1. wurtzite aluminum nitride (space group P6_3mc), C interstitial defect (C_i), charge +3, spin 1/2, about C3v symmetry, nucleus: N with 1 C at 1.47 Å and 3 Al at 1.94 to 2.01 Å, 1.47 Å from the atom with the most spin, mean of 3 alike: HSE06 (remark: this charge is never the stable one; a lower, rearranged state exists) a_iso(¹⁴N) 8.77 MHz, ¹⁴N dipolar HFCC A_dip (A∥ = A_iso + 2A_dip) 4.97 MHz, ¹⁴N quadrupole coupling constant e²qQ/h 3.42 MHz, EFG asymmetry parameter η 0.22, net unpaired spin inside the atomic Voronoi polyhedron 0.090 electrons, s-projected spin magnetization within the atom's PAW sphere 0.004 electrons
2. unsupported 8-cation-layer HfO2 (011) slab cleaved from the monoclinic P21/c phase, at -3% biaxial strain, bare: HSE06 on r2SCAN+rVV10 geometries (remark: not checked against measurements; the k-mesh can miss a band edge) χ (bulk CBM, two-surface average) 2.45 eV
3. CH3-terminated amorphous SiO2 (4.1 Si-CH3 nm⁻²), N atom (in a molecule with no bond to the surface; bonded to 2 C and Zr; one of 4 alike) of intact adsorbed Zr(NEtMe)4, coverage 0.69 per nm²: HSE06 ΔSCF on r2SCAN+rVV10 geometries (remark: its lab check passed, but had no case like this; one small patch, and a learned potential made the glass) N 1s BE (vs. E_vac of the adsorbate-free surface, one-point calibration to experiment) 401.82 eV
4. one tin atom incorporated on the nickel sublattice of NiSi at 0.3 Å below the Ni/Si-terminated (111) face, axes b < a < c, Sn relaxes off the site: RPBE on rescaled rev-vdW-DF2 geometries (remark: the same calculation in rev-vdW-DF2 missed its lab check on pure metals; metastable, as the impurity lies lower away from the site; reference state: metastable, as a structure with a displaced host atom lies over 1 eV lower) seg. energy (ref. like site at depth 4.0 Å, negative favors this site) -3.00 eV
5. gas-phase reaction RuI3 → RuI2 + I: RPBE//PBE0-D3(BJ) (remark: not checked against measurements; spin-orbit coupling is treated only roughly) ΔH_298K of reaction 173.2 kJ/mol
6. hydrogen interstitial (H_i) in amorphous Ga-Zn oxide with Ga:Zn = 1:1, 162-atom sample no. 8: HSE06 (relaxed in HSE06) (remark: a learned potential made the glass; the activation energy is too high, to judge by measurements) long-range migration barrier from the lowest-energy site, charge state +1 1.19 eV
7. interstitial N2 in amorphous InGaZnO_x (In:Ga:Zn = 2:2:1), Fermi level at the conduction band minimum, against N2 gas: r2SCAN (remark: a learned potential made the glass; not checked against measurements; without dispersion) site-to-site spread (1σ) in formation energy next to voids for charge state 0 0.49 eV
8. rutile TiO2 (space group P42/mnm), Cu on Ti's site, charge +2, spin 5/2, about C1 symmetry, nucleus: Cu with 6 O at 1.95 to 1.97 Å, part of the defect and with the most spin: r2SCAN on HSE06 geometries (remark: not checked against measurements; a lower, rearranged state exists) ⁶³Cu NQCC (eQV_zz/h) 7.85 MHz